When a surface Mo atom (bonded to H and 10 Mo; level with the adsorbate-free surface's top heavy atom; one of 4 alike) beside reacted C2H4 (split into C2H2 (on Mo) and 2 × H (on Mo)) on pristine Mo(110) (adsorbed at a surface density of 0.89 × 10¹⁴ per cm²) is calculated with r²SCAN ΔSCF on r²SCAN+rVV10 geometries (remark: other products may be lower), the Mo 3d5/2 core-electron binding energy (CEBE) from E_F on a scale anchored to one measured line is 227.72 eV, the binding energy offset of the molybdenum 3d5/2 photoemission peak from the substrate's own peak is -0.18 eV, the initial-state component of the Mo 3d5/2 binding energy shift with respect to the substrate line is -0.03 eV and the final-state relaxation term in BE(Mo 3d5/2) − BE(substrate Mo 3d5/2) is -0.15 eV.